Calculated properties

When Fe on Ga's site with added H near the interface of SiO2 on the polar faces of GaN (3.2 Å deep in GaN, interface 1, Ga-face (0001) GaN/SiO₂) is calculated with DFT-r2SCAN (remark: one site in one model; one charge is only metastable; its depth differs with its charge; not checked against measurements), the Et − Ev (0/-1), GaN is 2.57 eV. When a (V_O + 2H) defect near the interface of Al₂O₃ with the GaN(0001) substrate (GaN(0001)/a-Al₂O₃, Ga face, interface 1, distance 1.1 Å into a-Al₂O₃) is calculated with DFT-HSE06 (remark: one site in one model; a metastable level; the passivant doesn't stay bonded at the defect; includes a wider rearrangement of the stack; this method missed its lab check), the Et − Ev (+4/+3), GaN is 1.83 eV. We ran DFT-HSE06 on an N vacancy with added H near the interface of Si3N4 on the polar faces of GaN (6.0 Å into the GaN from interface 2, the N face, (000-1), of GaN against Si3N4) (remark: one site in one model; a metastable level; the passivant doesn't stay bonded at the defect; this method missed its lab check) and found that its Et − Ev (+2/+1), GaN is 2.44 eV. When an Al-vacancy defect near the interface of pseudomorphically strained Al₀.₂₅Ga₀.₇₅N on GaN(0001) (d = 3.5 Å into Al₀.₂₅Ga₀.₇₅N from interface 2, (000-1) N-face of GaN abutting Al₀.₂₅Ga₀.₇₅N, NN: 4 N) is calculated with TASK (remark: one site in one model; one charge is only metastable; a broken-symmetry spin state; the same calculation in HSE06 missed its lab check), the Et − Ev (+1/0), GaN is -0.01 eV. We ran DFT-r2SCAN on an Al vacancy near the interface of pseudomorphic Al0.5Ga0.5N on GaN(0001) (1.6 Å into the Al0.5Ga0.5N from interface 1, the Ga face, (0001), of GaN against Al0.5Ga0.5N, at a site bonded to 4 N) (remark: one site in one model; a metastable level in HSE06; a broken-symmetry spin state; the same calculation in HSE06 missed its lab check) and found that its Et − Ev (+1/0), GaN is 0.01 eV. We ran DFT-HSE06 on nitrogen vacancy near the Al₂SiO₅/GaN(0001) interface (0.8 Å deep in GaN, interface 2, N-face (000-1) GaN/Al₂SiO₅) (remark: one site in one model; includes a wider rearrangement of the stack; this method missed its lab check) and found that its Et − Ev (+3/+1), GaN is 0.75 eV. When an N vacancy near the interface of HfO2 on GaN(0001) (1.5 Å into the GaN from interface 1, the Ga face, (0001), of GaN against HfO2, at a site bonded to 4 Ga) is calculated with DFT-HSE06 (remark: one site in one model; one charge is only metastable; the defect moves or rebonds away from this site; includes a wider rearrangement of the stack; this method missed its lab check), the Et − Ev (+1/0), GaN is 4.71 eV, the depth of the (+1/0) level below the GaN conduction band minimum is -1.50 eV, the E(+1/0) − EV, with EV of amorphous HfO₂ is 5.77 eV, the EC − Et (+1/0, a-HfO₂) is -0.22 eV, the Et − Ev (+1/-1), GaN is 3.67 eV and the depth of the (+1/-1) level below the GaN conduction band minimum is -0.46 eV.